Computed values

Q: What does r2SCAN+rVV10 give for amorphous germanium-tellurium (49 at.% Ge and 51 at.% Te) (remark: a learned potential made the glass)?
A: The constant-volume specific heat (harmonic approximation, 500 K) is 0.245 J g⁻¹ K⁻¹ and the constant-volume specific heat (harmonic approximation, 600 K) is 0.246 J g⁻¹ K⁻¹.

Q: What does r2SCAN with HSE06's shift give for amorphous Nb$_{19}$Ti$_{11.2}$O$_{69.8}$ (remark: a learned potential made the glass)?
A: The calculated E$_{Tauc}$ is 4.109 eV and the real part of the refractive index at 633 nm is 2.257.

Q: What does r2SCAN+rVV10 give for amorphous SiC$_{0.333}$ (density 2.384 g/cm³) (remark: a learned potential made the glass; this method failed its lab check; its conductivities tend to be low)?
A: The harmonic (Allen-Feldman) thermal conductivity at 600 K is 0.833 W/m-K.

Q: What does r2SCAN+rVV10 give for amorphous arsenic-antimony-selenium (14 at.% As, 25 at.% Sb and 61 at.% Se) (remark: a learned potential made the glass; this method failed its lab check; its conductivities tend to be low)?
A: The harmonic (Allen-Feldman) thermal conductivity at 600 K is 0.164 W/m-K.